According to HISS, interstitial H near the Si(001)/HfSiO₄ interface (0.6 Å into the Si from interface 1, the upper (001) face of Si against HfSiO4, bonded to 1 O at charge +1, bonded to 2 Hf at charge -1) (remark: one site in one model; shallow levels aren't counted; its depth differs with its charge) has a ground-state charge state in the p-type limit (E_F at the Si VBM) of 1 e and a stable charge state at the Si CBM of -1 e. At the HISS level, a Si vacancy near the interface of SiO2 on Si(111) (4.7 Å into the Si from interface 2, at a site bonded to 4 Si) (remark: one site in one model; shallow levels aren't counted) shows a ground-state charge state in the p-type limit (E_F at the Si VBM) of 1 e and a stable charge state at the Si CBM of -1 e. At the hybrid DFT (HSE06) level, a V_Si(H)_3 complex in the near-interface region of Si₄O₅N₂ on Si(001) (1.0 Å from interface 1 on the Si side) (remark: one site in one model; shallow levels aren't counted) shows a ground-state charge state in the p-type limit (E_F at the Si VBM) of 1 e and a stable charge state at the Si CBM of -1 e.